Calculated properties

HfS3(001)/SiC(110) [F-43m] was studied in r2SCAN+rVV10, where its work per unit area to separate the interface into two free surfaces equals 0.725 J/m2, its shortest interatomic distance across the interface equals 1.86 angstrom and its interface dipole equals -0.00190 eV.
Pm-3m PrCd(100) on I4/mcm KN3(001) was studied in r2SCAN+rVV10 (remark: this method failed a lab check: work of separation), where its work per unit area to separate the interface into two free surfaces equals 1.60 J/m2.
Within r2SCAN+rVV10, Cs2HgO2(101)/monoclinic BiVO4(110) is found to have a work per unit area to separate the interface into two free surfaces of 0.468 J/m2, a shortest interatomic distance across the interface of 2.15 angstrom and an interface dipole of -1.77 eV.
Within r2SCAN+rVV10, RbLuS2(10-14)/Te(10-10) is found to have a work per unit area to separate the interface into two free surfaces of 0.349 J/m2, a shortest interatomic distance across the interface of 2.84 angstrom and an interface dipole of -0.654 eV.